Computed values

## zincite (zinc(II) oxide), complex of a N dopant on an O site and a Cu dopant on a Zn site, charge 0, spin 1, about C1 symmetry, nucleus: O with 3 Zn at 1.97 to 1.98 Å and 1 Cu at 1.98 Å, 1.98 Å from the atom with the most spin
hybrid DFT (HSE06) results
l = 1 component of the spin population in the atom's PAW sphere: 0.066 electrons

## ordered Hf0.5Zr0.5O2 [Pc, #7], Fe dopant on a Hf site, polar orthorhombic phase, Hf and Zr in alternate (001) planes, charge 0, spin 3, about C1 symmetry, nucleus: O with 1 Fe at 2.08 Å, 2 Zr at 2.11 to 2.24 Å and 1 Hf at 2.23 Å, 2.08 Å from the atom with the most spin
hybrid DFT (HSE06) results
remark: a lower, rearranged state exists
l = 1 component of the spin population in the atom's PAW sphere: 0.081 electrons

## monoclinic zirconium oxide, Si dopant on a Zr site, charge -1, spin 1/2, about C1 symmetry, nucleus: O with 3 Zr at 2.08 to 2.18 Å, 2.69 Å from the atom with the most spin
hybrid DFT (HSE06) results
l = 1 component of the spin population in the atom's PAW sphere: 0.015 electrons

## α-quartz silicon dioxide [P3_221, #154], complex of a N dopant on an O site and an Al dopant on a Si site, charge 0, spin 1, about C1 symmetry, nucleus: O with 2 Si at 1.59 to 1.62 Å, 2.61 Å from the atom with the most spin
hybrid DFT (HSE06) results
l = 1 component of the spin population in the atom's PAW sphere: 0.029 electrons

## monoclinic HfO2 [P21/c], interstitial N next to interstitial N, charge +1, spin 1/2, about C1 symmetry, nucleus: N with 1 N at 1.31 Å, 1 O at 1.38 Å and 3 Hf at 2.12 to 2.87 Å, part of the defect and with the most spin
hybrid DFT (HSE06) results
remark: this charge is never the stable one
l = 1 component of the spin population in the atom's PAW sphere: 0.268 electrons

## beta-Ga2O3 [C2/m], N on O's site next to a vacancy of Ga, charge +3, spin 1/2, on the Ga site with 4 O at a mean 1.84 Å and the O site with 3 Ga at a mean 1.91 Å, about Cs symmetry, nucleus: O with 1 N at 1.33 Å and 1 Ga at 1.98 Å, 1.33 Å from the atom with the most spin, mean of 2 alike
hybrid DFT (HSE06) results
l = 1 component of the spin population in the atom's PAW sphere: 0.121 electrons

## beta-Si3N4 [P63/m], C on Si's site next to C on Si's site, charge -1, spin 1/2, about C1 symmetry, nucleus: N with 1 C at 1.45 Å and 2 Si at 1.75 to 1.77 Å, 1.45 Å from the atom with the most spin
hybrid DFT (HSE06) results
remark: this charge is never the stable one
l = 1 component of the spin population in the atom's PAW sphere: 0.034 electrons

## 2H-aluminum nitride, Si dopant on a N site, charge +2, spin 3/2, about C3v symmetry, nucleus: N with 4 Al at 1.84 to 1.91 Å, 3.17 Å from the atom with the most spin, mean of 6 alike
hybrid DFT (HSE06) results
l = 1 component of the spin population in the atom's PAW sphere: 0.045 electrons

## IGZO [P2/m, #10], complex of the F interstitial and a Si dopant on a Ga site, Ga and Zn ordered in rows, charge +1, spin 1/2, about C1 symmetry, nucleus: O with 1 Ga at 1.82 Å and 1 Zn at 2.00 Å, with the most spin
hybrid DFT (HSE06) results
remark: a lower, rearranged state exists
l = 1 component of the spin population in the atom's PAW sphere: 0.532 electrons

## α-Al2O3 [R-3c], Sn on Al's site, charge 0, spin 1/2, about C3 symmetry, nucleus: O with 3 Al at 1.82 to 1.93 Å and 1 Sn at 2.07 Å, 2.07 Å from the atom with the most spin, mean of 3 alike
hybrid DFT (HSE06) results
remark: this charge is never the stable one
l = 1 component of the spin population in the atom's PAW sphere: 0.102 electrons

## disilicon dinitride oxide [Cmc2_1, #36], O-on-N antisite, charge 0, spin 1/2, about C1 symmetry, nucleus: N with 3 Si at 1.71 to 1.75 Å, 1.75 Å from the atom with the most spin, mean of 2 alike
hybrid DFT (HSE06) results
remark: this charge is never the stable one
l = 1 component of the spin population in the atom's PAW sphere: 0.035 electrons

## cubic indium sesquioxide, N interstitial, charge 0, spin 1/2, about C1 symmetry, nucleus: O with 4 In at 2.13 to 2.24 Å, 2.88 Å from the atom with the most spin
hybrid DFT (HSE06) results
l = 1 component of the spin population in the atom's PAW sphere: 0.014 electrons